Computed values

detailed balance with unit sticking on RPBE//rev-vdW-DF2 gives HCHO adsorbed on Al/Ru-terminated RuAl(110) (remark: the same calculation in rev-vdW-DF2 missed its lab check on binding energies) a log10(kd/s⁻¹) for desorption at 200 °C of 8.1, a log10(kd/s⁻¹) for desorption at 300 °C of 9.7 and a log10(kd/s⁻¹) for desorption at 400 °C of 10.8. detailed balance with unit sticking on optB88-vdW//rev-vdW-DF2 predicts that AlCl3 on aluminum-terminated D0₂₃-structured ZrAl3(110) (remark: the same calculation in rev-vdW-DF2 missed its lab check on binding energies) has a log10(kd/s⁻¹) for desorption at 200 °C of -6.2, a log10(kd/s⁻¹) for desorption at 300 °C of -2.3 and a log10(kd/s⁻¹) for desorption at 400 °C of 0.4.